Calculated properties

Within r²SCAN on r²SCAN+rVV10 geometries, an N atom (bonded to N and C, and to Hf of the surface) of intact adsorbed benzotriazole on clean m-HfO<sub>2</sub>(-111) (coverage 0.76 per nm²) (remark: at best metastable, as a reacted form is lower) is found to have a Bader charge of N (ground state) of -0.70 e.

Within r2SCAN, a defect pair of boron-site beryllium and nitrogen-site sulfur (BeB–SN) in zincblende boron nitride (charge 0) is found to have a Bader charge of N (mean over 3 atoms 2.0 Å from the defect's centre) of -2.24 e, a Bader charge of B (mean over 3 atoms 2.3 Å from the defect's centre) of 2.12 e, a Bader charge of B (mean over 5 atoms 2.7 Å from the defect's centre) of 2.20 e, a Bader charge of B (mean over 3 atoms 3.1 Å from the defect's centre) of 2.20 e, a Bader charge of N (mean over 3 atoms 3.4 Å from the defect's centre) of -2.19 e and a Bader charge of B (mean over 2 atoms 3.9 Å from the defect's centre) of 2.19 e.

Within r2SCAN, a defect pair of oxygen-site nitrogen and a hydrogen interstitial defect (N<sub>O</sub>–H<sub>i</sub>) in rhombohedral perovskite lanthanum aluminate (charge 0, atom: N with 1 H at 1.01 Å, 2 Al at 1.96 Å and 4 La at 2.49 to 3.00 Å, part of the defect) is found to have a Bader charge of N (ground state) of -1.78 e.

Within r²SCAN on r²SCAN+rVV10 geometries, a surface N atom (bonded to H and 3 Ti, and to Zn of the adsorbate; 0.1 Å above the adsorbate-free surface's top heavy atom; one of 2 alike) beside the adsorbed product of the step N-H* + ZnEt2 → N-ZnEt* + C2H6 on NH/TiN(111) (1 ML, bulk-continuation N sites) (coverage 1.08 per nm²) (remark: an idealized termination; the product may have lower forms) is found to have a Bader charge of N (ground state) of -1.53 e and a Bader charge of N (with the core hole, counting its charge) of -1.39 e.

A surface N atom (bonded to H and 3 Ga; level with the adsorbate-free surface's top heavy atom) beside reacted H2O (split into OH (on Ga) and H (on N)) on clean GaN(10-10) surface (coverage 1.01 per nm²) was studied in r²SCAN on r²SCAN+rVV10 geometries (remark: other products may be lower), where its Bader charge of N (ground state) equals -1.50 e and its Bader charge of N (with the core hole, counting its charge) equals -1.31 e.

An N atom (in C7H18NSi, which has no bond to the surface; bonded to H, 2 C and Si; donating an H bond to O) of reacted trimethyl(pyrrolidino)silane (turned into C7H18NSi (with H from the slab, with no bond to the surface)) on hydroxylated (001) surface of anatase TiO<sub>2</sub> with 4.7 terminal OH groups per nm² (coverage 0.78 per nm²) was studied in r²SCAN on r²SCAN+rVV10 geometries (remark: the real surface's full reconstruction is left out; other products may be lower), where its Bader charge of N (ground state) equals -1.41 e, its Bader charge of N (with the core hole, counting its charge) equals -1.31 e and its adsorbate's gain of Bader electrons with the core hole (which overstates the charge transfer) equals 0.11.

Within r²SCAN on r²SCAN+rVV10 geometries, an N atom (bonded to C and W) of intact adsorbed W(NtBu)2(NMe2)2 on amorphous Al<sub>2</sub>O<sub>3</sub> bearing 7.2 OH groups per square nanometer (coverage 0.45 per nm²) (remark: one small patch, and a learned potential made the glass; the surface is metastable, as it has a lower form; at best metastable, as a reacted form is lower) is found to have a Bader charge of N (ground state) of -1.14 e, a Bader charge of N (with the core hole, counting its charge) of -1.06 e and an adsorbate's gain of Bader electrons with the core hole (which overstates the charge transfer) of 0.12.

Within r²SCAN on r²SCAN+rVV10 geometries, an N atom (bonded to 2 C and Zr, and to Zr of the surface; one of 2 alike) of intact adsorbed ZrCp(NMe2)3 on hydroxylated m-ZrO<sub>2</sub>(-111) at a bridging OH coverage of 4.5 nm⁻² (coverage 0.75 per nm²) (remark: partly dissociated, with a bond stretched by over 18%; a bond of the surface opens) is found to have a Bader charge of N (ground state) of -1.27 e, a Bader charge of N (with the core hole, counting its charge) of -1.20 e, an adsorbate's gain of Bader electrons with the core hole (which overstates the charge transfer) of 0.19 and a range of the initial-state N 1s shifts over the like atoms (highest less lowest) of 0.06 eV.

An N atom (bonded to 2 C and Si, and to Mg of the surface; one of 2 alike) of intact adsorbed SiMe2(NMe2)2 on clean MgO(100) surface (coverage 0.71 per nm²) was studied in r²SCAN on r²SCAN+rVV10 geometries, where its Bader charge of N (ground state) equals -1.51 e, its Bader charge of N (with the core hole, counting its charge) equals -1.32 e and its adsorbate's gain of Bader electrons with the core hole (which overstates the charge transfer) equals 0.10.

Within r²SCAN on r²SCAN+rVV10 geometries, an N atom (bonded to 2 C and Hf; one of 2 alike) of intact adsorbed Hf(NMe2)4 on hydroxylated (0001) surface of wurtzite ZnO with 5.6 bridging OH groups per nm² (coverage 0.92 per nm²) (remark: the slab has an unscreened polarization field; a bond of the surface opens) is found to have a Bader charge of N (ground state) of -1.28 e, a Bader charge of N (with the core hole, counting its charge) of -1.20 e and an adsorbate's gain of Bader electrons with the core hole (which overstates the charge transfer) of 0.18.

An N atom (in C10H26MoN3O; bonded to 2 C and Mo) of the adsorbed product of the step O-Mo(NtBu)2(NMe2)* + H2O → O-Mo(NtBu)(NHtBu)(NMe2)(OH)* (earlier: Mo(NtBu)2(NMe2)2 binds at O-H and loses NMe2 as HNMe2) on α-cristobalite SiO<sub>2</sub>(101) with 4.9 Q³ silanols/nm² (coverage 0.61 per nm²) was studied in r²SCAN on r²SCAN+rVV10 geometries (remark: the product may have lower forms), where its Bader charge of N (ground state) equals -1.18 e, its Bader charge of N (with the core hole, counting its charge) equals -1.14 e and its adsorbate's gain of Bader electrons with the core hole (which overstates the charge transfer) equals 0.14.